Simulation summary

compound  symmetry  system  method  remark  result
Ga4PAsSb2  Cm  biaxially strained by +1.6% in the (001) plane  DFT-PBEsol  -  total energy per atom referenced to zero strain 4.498 meV atom⁻¹; average in-plane normal stress (+ tensile, − compressive) 1.782 GPa
AlGa5P4As2  P3m1  [11-20] axis strained uniaxially by -0.8%  GFN1-xTB (tight binding)  -  total energy per atom referenced to zero strain 0.284 meV atom⁻¹; uniaxial stress (+ tensile, − compressive) -0.529 GPa
gallium orthophosphate (GaPO4)  I-4  [110] axis strained uniaxially by +3.6%  MACE-MPA-0 (machine-learned potential)  -  total energy per atom referenced to zero strain 2.342 meV atom⁻¹; uniaxial stress (+ tensile, − compressive) 1.341 GPa
Ni3Mn  Pm-3m  biaxially strained by -0.8% in the (110) plane  MACE-MPA-0 (machine-learned potential)  -  total energy per atom referenced to zero strain 1.712 meV atom⁻¹; average in-plane normal stress (+ tensile, − compressive) -3.046 GPa
AlGa2InO6  R3  biaxially strained by -3% in the (0001) plane  DFT-PBEsol  -  total energy per atom referenced to zero strain 26.70 meV atom⁻¹; average in-plane normal stress (+ tensile, − compressive) -14.21 GPa
Ga2NiLa  Cmmm  +3.6% strain along the [010] axis, no transverse cell relaxation  PET-OMat-S (machine-learned potential)  -  total energy per atom referenced to zero strain 11.17 meV atom⁻¹; uniaxial stress (+ tensile, − compressive) 4.750 GPa
rubidium auride (RbAu)  Pm-3m  biaxially strained by -3% in the (001) plane  MACE-MPA-0 (machine-learned potential)  -  total energy per atom referenced to zero strain 4.916 meV atom⁻¹; average in-plane normal stress (+ tensile, − compressive) -0.752 GPa
ordered PbSe0.25Te0.75  R-3m  +3% strain along the [11-20] axis, no transverse cell relaxation  DFT-PBE  -  total energy per atom referenced to zero strain 6.341 meV atom⁻¹; uniaxial stress (+ tensile, − compressive) 1.961 GPa
Se  P3121  +1% biaxial strain in the (0001) plane  DFT (LDA)  -  total energy per atom referenced to zero strain 0.400 meV atom⁻¹; average in-plane normal stress (+ tensile, − compressive) 0.423 GPa
InTe  I4/mcm  +2% biaxial strain in the (001) plane  SevenNet-l3i5 (machine-learned potential)  -  total energy per atom referenced to zero strain 2.238 meV atom⁻¹; average in-plane normal stress (+ tensile, − compressive) 0.515 GPa
SnPb4Se5  I4/mmm  biaxially strained by -1.2% in the (001) plane  SevenNet-l3i5 (machine-learned potential)  -  total energy per atom referenced to zero strain 3.225 meV atom⁻¹; average in-plane normal stress (+ tensile, − compressive) -1.495 GPa
sodium nitrate (NaNO3)  R32  +4.5% shear deformation between [1-100] and [0001]  DFT-PBE  -  total energy per atom referenced to zero strain 0.684 meV atom⁻¹; stress in shear 0.354 GPa
Cs2CuF6  Fm-3m  -3% uniaxial strain along [111], other dimensions held  vdW-DF-cx  doubtful  total energy per atom referenced to zero strain 11.03 meV atom⁻¹; uniaxial stress (+ tensile, − compressive) -1.141 GPa
Co6WTi  P4/mmm  biaxially strained by +2.25% in the (001) plane  PET-OMat-S (machine-learned potential)  -  total energy per atom referenced to zero strain 10.27 meV atom⁻¹; average in-plane normal stress (+ tensile, − compressive) 6.168 GPa
Cd2Zn2S3Se  P3m1  +3% biaxial strain in the (0001) plane  DFT-PBEsol  -  total energy per atom referenced to zero strain 13.01 meV atom⁻¹; average in-plane normal stress (+ tensile, − compressive) 3.130 GPa
Nb2W2Mo  Cm  +1.5% biaxial strain in the (001) plane  PET-OMat-S (machine-learned potential)  -  total energy per atom referenced to zero strain 6.702 meV atom⁻¹; average in-plane normal stress (+ tensile, − compressive) 4.334 GPa